First-principles data

## the reaction Cu(hfac)* + H* → Cu* + Hhfac* on Al/Cu-terminated θ-CuAl2(101), Hhfac: hexafluoroacetylacetone (enol), hfac: hexafluoroacetylacetonate
harmonic transition-state theory on RPBE//rev-vdW-DF2 results
remark: the saddle is only one stage's, and another may be higher; a lower path, on which other bonds change too, may exist; the barrier may be far too high, as the path may not begin at the reactant's lowest pose; DFT didn't follow the whole path
log10 of the forward rate constant in s⁻¹ (200 °C, per site at unit coverages): -9.2
log10 of the forward rate constant in s⁻¹ (300 °C, per site at unit coverages): -5.3
log10 of the forward rate constant in s⁻¹ (400 °C, per site at unit coverages): -2.5
log10 of the backward rate constant in s⁻¹ (300 °C, per site at unit coverages): -1.8

## 4H-carborundum, Be–Sc defect pair (Be(Si)–Sc(Si)), 4H polytype, charge 0, spin 1/2, on the quasi-cubic site of Si and the quasi-cubic site of Si, about C1 symmetry, nucleus: Sc with 5 C at 2.12 to 2.91 Å, part of the defect, 3.79 Å from the atom with the most spin
HSE06 hybrid DFT results
remark: transition-metal guests' couplings missed their lab check
principal ⁴⁵Sc hyperfine value (smallest in size): 6.62 MHz
principal ⁴⁵Sc hyperfine value (middle in size): 7.60 MHz
principal ⁴⁵Sc hyperfine value (largest in size): 39.3 MHz
core-polarization part of the isotropic ⁴⁵Sc hyperfine coupling: -2.89 MHz

## Be/Hf co-substituted GaN in the layered hexagonal phase, kept flat, with cation-site fractions of 16.7% and 16.7%, respectively, fully relaxed, single Ga32Be8Hf8N48 SQS
r²SCAN+rVV10 results
effective coordination number of Ga: 3.6
mean bond length of Ga: 1.941 Å
effective coordination number of Be: 3.0
mean bond length of Be: 1.758 Å
effective coordination number of Hf: 4.3
mean bond length of Hf: 2.071 Å

## gas-phase ligand-exchange reaction Sc(N(CH3)2)3 + Si2H6 → ScH(N(CH3)2)2 + CH3N(CH3)SiH2SiH3
transition-state theory with Eckart tunneling on PBE0-D3(BJ)//ωB97X-D3(BJ) results
remark: not checked against measurements; overstated, as the saddle lies below the reactants
log10 of the rate constant in cm³ molecule⁻¹ s⁻¹ (100 °C, high-pressure limit): -16.6
log10 of the rate constant in cm³ molecule⁻¹ s⁻¹ (200 °C, high-pressure limit): -14.7
log10 of the rate constant in cm³ molecule⁻¹ s⁻¹ (300 °C, high-pressure limit): -13.5
log10 of the rate constant in cm³ molecule⁻¹ s⁻¹ (400 °C, high-pressure limit): -13.1

## amorphous InGaZnO4 of low density (4.75 g/cm³), O atom (bonded to 3 Ga; 2.52 Å from the defect) at an O vacancy holding one H (charge +1; as H on metal; the missing O was bonded to 2 In and 1 Ga; nearest metals Ga at 1.7 Å, In at 2.2 Å, In at 2.3 Å, Ga at 3.0 Å and Zn at 3.1 Å)
HSE06 on r²SCAN geometries results
remark: such values missed their lab check; a learned potential made the glass
quadrupole coupling C_Q of ¹⁷O: 6.21 MHz

## reaction Ru(EtCp)(dmpd)* → Ru(dmpd)* + (EtCp)* on Ru(0001) precovered with 7.5 CO per nm², 1.59 nm² cell, dmpd: 2,4-dimethylpentadienyl
RPBE//rev-vdW-DF2 results
remark: a lower path may have been missed; the saddle is mainly another motion than the bond's breaking; the reactant is unbound in this method, so this means little
activation barrier from the adsorbed reactant: 0.58 eV

## clean wz-ZnO(10-10) surface, surface Zn atom (bonded to 3 O, and to Si of the adsorbate; 0.3 Å above the adsorbate-free surface's top heavy atom) beside the adsorbed product of the step SiCl3* → SiCl2* + Cl* (earlier: Si2Cl6 dissociates at its bond to SiCl3; SiCl3 = trichlorosilyl), adsorbed at an areal density of 0.75/nm²
PBEsol ΔSCF on r²SCAN+rVV10 geometries results
remark: its lab check passed, but had no case like this; the product may have lower forms
core-level Zn 2p3/2 binding-energy shift (relative to the substrate's own line): 0.51 eV

## diamond(100)-(2×1), with one H on each dimer atom, after adsorbing 1.0 O per nm², reaction O(g) → O(surface), 1.01 nm² cell
HSE06//r²SCAN+rVV10 results
remark: r2SCAN+rVV10 missed its lab check on metals; a rebuilt layer, which a real surface needn't reach
mean reaction energy (from zero up to this coverage): -4.29 eV